compound  symmetry  system  theory  computed electronic band gap [eV]  experiment
AlTiO3  P3m1, trigonal  with the lattice vectors of AlYO3  DFT (LDA)  0.00  -
beta-quartz silica  -  -  LAK  5.95  SiO2 (phase not stated): band gap 9.0 eV (indirect)
orthorhombic Pd$_4$GeSi$_3$  Pmc2$_1$, no. 26  -  DFT-PBEsol  0.00  -
tetragonal KNaPbN$_2$  P$\bar{4}$m2, no. 115  uniaxially strained by +1.5% along [110]  DFT-PBE  0.00  -
Ge2SbAlTe5  P3m1  at 1.5 GPa  rev-vdW-DF2  0.00  -
tetragonal InAuO  P4/mmm, no. 123  -  DFT (LDA)  0.00  -
GaAlTe$_2$  -  2D sheet, isotropic in-plane strain of -1.6%  PBE0@PBE  3.02  -
tetragonal potassium nickel trifluoride  P4/mmm, no. 123  -  DFT-HSE06  5.26  KNiF3 (cubic perovskite, Pm-3m): band gap 6.2 eV (approximate value)